gaseous CuMe⁺, doublet, cation of: methylcopper; ωB97X-D3(BJ); ZPE correction 0.905 eV; min. harmonic vib. freq. 364 cm^-1; highest vibrational frequency in the harmonic approximation 3212 cm^-1
reaction Co(acac)* → Co(CH3C(O)CHC(CH2)O)* + H* on Co/Si-terminated CoSi(100), acac: acetylacetonate; optB88-vdW//rev-vdW-DF2 (remark: this method puts whole depositions too far uphill); reaction energy at infinite separation of the adsorbed species 0.21 eV
*CH3NC(CH3)NCH → *CH3NC(CH3)NC + *H over Ru(10-15); RPBE//rev-vdW-DF2; intrinsic activation energy of the surface step, from the adsorbed reactant 0.18 eV
(111) surface of copper, initially bare, with 4.6 chlorine atoms added per square nanometer, recoil ejection of CuCl from the surface, kick along the outward normal to the group CuCl as a whole with ligands that it shared with its neighbours, which has 9 Cu-Cu and 2 Cl-Cu bonds to the surface and whose Cu lies 1.82 Å below the highest atom, 0.66 nm² cell at 0 K, one trajectory after a recoil of 5.135 eV; r2SCAN molecular dynamics; CuCl kinetic energy perpendicular to the surface at 182.85 fs 0.52 eV
gas-phase reaction Zr(NMe2)3(NiPr2) → Zr(NMe2)3 + NiPr2; r2SCAN-D4//PBE0-D3(BJ) (remark: not checked against measurements); BDE_298 340.7 kJ mol⁻¹
gas-phase dissociative electron attachment e⁻ + GeMe3(NEt2) → GeMe2(NEt2) + CH3⁻; PBE0-D3(BJ)//ωB97X-D3(BJ) (remark: not checked against measurements); thermodynamic threshold (T = 0 K) 3.23 eV
scission of surface-bound Co(PF3)2 into surface-bound Co(PF3) and PF3 on the Al/Co termination of CoAl(110); harmonic transition-state theory on r2SCAN+rVV10//rev-vdW-DF2 (remark: the same calculation in rev-vdW-DF2 missed its lab check on barriers; the energy of spin polarization is rev-vdW-DF2's; may be too high, as its change with spin is borrowed; an earlier saddle may be higher; the saddle is mainly another motion than the bond's breaking; the slab's lower magnetic state isn't used); log10 of the forward rate coefficient in s⁻¹ at 200 °C 11.1; log10 of the forward rate coefficient in s⁻¹ at 300 °C 11.4; log10 of the forward rate coefficient in s⁻¹ at 400 °C 11.6; common logarithm of the rate constant of the back reaction in s⁻¹ per site, at 300 °C and unit coverages 6.1
amorphous SiO2 surface with an OH density of 4.1 nm⁻², reaction O-H* + RuO4 → O-RuO3(OH)* at a full inhibitor layer of trimethoxy(propyl)silane (bound by Si(nPr)(OMe)3 + H* → SiC5H13O2* + CH4O; 2.8 per nm²), 1.45 nm² surface unit cell; HSE06-D3(BJ)//r2SCAN+rVV10 (remark: not checked against measurements; an unconfirmed saddle; one patch of a glass that a learned potential made; the slab has a lower form); ΔE‡ relative to the separated reactants 1.84 eV; reaction barrier from the adsorbed state 2.23 eV; change in transition-state energy on inhibition, inhibited minus uninhibited, most favourable site on each surface 1.04 eV
a-GaZnO (Ga:Zn = 5:1), O atom (bonded to 3 Ga; 3.44 Å from the defect) at interstitial H (charge +1; as a hydroxyl; nearest metals Ga at 2.5 Å, Ga at 2.5 Å, Zn at 2.6 Å, Zn at 2.9 Å and Ga at 3.1 Å); r²SCAN (remark: not checked against measurements; a learned potential made the glass; without the cell's charged background, about 0.2 eV higher per unit of positive charge; with the core hole its sign may differ); initial-state chemical shift of the O 1s binding energy from its mean in the defect-free film 0.76 eV; initial-state O 1s core-level binding energy shift relative to the same atom in the defect-free structure 0.19 eV
amorphous-phase RuAl, melt-quenched, frozen ions; PBEsol + Kubo-Greenwood (remark: the same calculation in r2SCAN missed its lab check on glasses; one sample is partly crystalline; a learned potential made the glass); residual electrical resistivity ρ_res 199 μΩ·cm
the reaction SiIN(C(CH3)(NCH3))(CH3)* → Me-amd* + SiI* on Si-terminated CoSi2(111), Me-amd: N,N'-dimethylacetamidinate; optB88-vdW//rev-vdW-DF2 (remark: not checked against measurements); reaction energy at infinite separation of the adsorbed species 0.38 eV
rock salt Al0.75Sc0.25N with B on 12.5% of the cation sites, stress-free, one quasi-random Al30Sc12B6N48 cell; r2SCAN+rVV10; mean net Bader charge of Al 2.52 e; mean net Bader charge of Sc 1.90 e; mean net Bader charge of B 2.25 e; mean net Bader charge of N -2.33 e